DFT results

## SnPtS4 [P3m1], +0.8% biaxial strain in the (0001) plane
PBE+D3(BJ) results
strain energy Es: 1.474 meV atom⁻¹
⟨σ∥⟩ (tension positive): 1.427 GPa

## WPCl, free-standing 2D crystal, biaxial in-plane strain ε = +2%
PET-OMAD-S (machine-learned potential) results
strain energy Es: 8.463 meV atom⁻¹
mean normal membrane stress (tension positive): 2.325 N/m